{"compound": "Ba1 Ga2 La2 O8 Pb1(001) surface", "space_group": "P21", "method": "r²SCAN", "E_surf [J m⁻²]": 0.92}
{"compound": "Ag1 Na3 Te2(121) surface", "space_group": "Ibam", "method": "r2SCAN+rVV10", "E_surf [J m⁻²]": 0.28}
{"compound": "ordered Ge0.25Si0.75(10-14) surface", "space_group": "R-3m", "method": "r²SCAN", "E_surf [J m⁻²]": 1.31}
{"compound": "ordered MgSe0.5S0.5(01-18) surface", "space_group": "R3m", "method": "r²SCAN", "E_surf [J m⁻²]": 0.59}
{"compound": "Os1 Re1 Ta1 Ti1(01-18) surface", "space_group": "R-3m", "method": "r²SCAN", "E_surf [J m⁻²]": 3.30}
{"compound": "Li2Ni3Co3TiO9", "space_group": "P31m", "system": "(10-10) surface", "method": "r²SCAN", "E_surf [J m⁻²]": 1.42}
{"compound": "S1 Te2 Zr1(102) surface", "space_group": "P21/m", "method": "r2SCAN+D4", "E_surf [J m⁻²]": 0.22}
{"compound": "Al2 La1 Si2(01-13) surface", "space_group": "P-3m1", "method": "r²SCAN", "E_surf [J m⁻²]": 0.90}
{"compound": "Ca2Ge3O8", "space_group": "C2/m", "system": "(021) surface", "method": "r²SCAN", "E_surf [J m⁻²]": 0.99}
{"compound": "Ag3VSe4", "space_group": "P-43m", "system": "(111) surface", "method": "r²SCAN", "remark": "may be polar", "E_surf [J m⁻²]": 0.40}
{"compound": "calcium metavanadate(001) surface", "space_group": "C2/m", "method": "r²SCAN", "remark": "perhaps lowered by a distortion", "E_surf [J m⁻²]": 0.38}
{"compound": "RuN3Cl2", "space_group": "P-1", "system": "(001) surface", "method": "r2SCAN+rVV10", "E_surf [J m⁻²]": 0.11}
{"compound": "CsScP2Se6", "space_group": "P312", "system": "(0001) surface", "method": "r²SCAN", "E_surf [J m⁻²]": 0.15}
{"compound": "trifluoramine(10-14) surface", "space_group": "R3m", "method": "r2SCAN+rVV10", "E_surf [J m⁻²]": 0.08}
{"compound": "Rh1 Si2 Y1(001) surface", "space_group": "Cmcm", "method": "r2SCAN+rVV10", "E_surf [J m⁻²]": 1.57}
{"compound": "As2 Mg2 Zn1(100) surface", "space_group": "Fdd2", "method": "r2SCAN+rVV10", "E_surf [J m⁻²]": 0.64}
{"compound": "Ge2 Si8 Ta2 W3(131) surface", "space_group": "C2", "method": "r2SCAN+rVV10", "E_surf [J m⁻²]": 1.94}
{"compound": "Co1 Pt1 Si1(210) surface", "space_group": "Pnma", "method": "r²SCAN", "E_surf [J m⁻²]": 1.47}
{"compound": "ThVN3", "space_group": "C2/c", "system": "(11-1) surface", "method": "r²SCAN", "E_surf [J m⁻²]": 1.38}
{"compound": "N3 Zr4(001) surface", "space_group": "P4/mmm", "method": "r²SCAN", "E_surf [J m⁻²]": 1.53}
{"compound": "Al3 Cr1 N32 Zr24(001) surface", "space_group": "I4/mmm", "method": "r²SCAN", "E_surf [J m⁻²]": 1.42}
{"compound": "Cu2 O7 Y4(010) surface", "space_group": "C2/m", "method": "r2SCAN+U", "E_surf [J m⁻²]": 0.94}
{"compound": "Sb3AsO6", "space_group": "P21", "system": "(100) surface", "method": "r²SCAN", "E_surf [J m⁻²]": 0.24}
{"compound": "CuGaTeSe", "space_group": "Cc", "system": "(221) surface", "method": "r2SCAN+rVV10", "E_surf [J m⁻²]": 0.56}
{"compound": "Mn3 Ni5 Sn4(01-13) surface", "space_group": "P-3m1", "method": "r²SCAN", "remark": "perhaps lowered by a distortion", "E_surf [J m⁻²]": 1.13}
{"compound": "ordered HfSe0.25S0.75(10-10) surface", "space_group": "P-6m2", "method": "r²SCAN", "E_surf [J m⁻²]": 1.62}
{"compound": "Al1 Li2 Mg12 O16 Sc1(10-17) surface", "space_group": "R-3m", "method": "r²SCAN", "remark": "may be polar", "E_surf [J m⁻²]": 1.70}
{"compound": "Ge1 Nb4 Ni1(332) surface", "space_group": "I422", "system": "spin polarization neglected", "method": "r²SCAN", "E_surf [J m⁻²]": 2.43}
{"compound": "In1 Ni1 Sc2(111) surface", "space_group": "Fm-3m", "system": "spin polarization neglected", "method": "GGA-PBEsol", "remark": "perhaps lowered by a distortion", "E_surf [J m⁻²]": 1.22}
{"compound": "C1 Se3 Th4(01-18) surface", "space_group": "R-3m", "method": "r²SCAN", "E_surf [J m⁻²]": 0.84}
{"compound": "In3 Ni2 Sc3(21-31) surface", "space_group": "P-62m", "system": "spin polarization neglected", "method": "r²SCAN", "E_surf [J m⁻²]": 1.36}
{"compound": "Ba2SrC6F5", "space_group": "P3m1", "system": "(0001) surface", "method": "r²SCAN", "E_surf [J m⁻²]": 0.15}